Calculated properties

According to r2SCAN+rVV10, WZrSe2Te2 in P3m1 has a density of 7.541 g/cm³, a mean distance to the nearest neighbour of 2.681 Å, a lattice constant a of 3.664 Å, a lattice constant c of 13.03 Å and a mean distance from the W site to its 6 nearest neighbours of 2.667 Å.

According to r2SCAN meta-GGA, ordered Cd1.5Zn1.5OTe2 in Cm has a density of 5.798 g/cm³, a mean distance to the nearest neighbour of 2.325 Å, a lattice constant a of 23.38 Å, a lattice constant b of 3.981 Å, a lattice constant c of 6.621 Å and a β of the conventional cell of 90.33 °.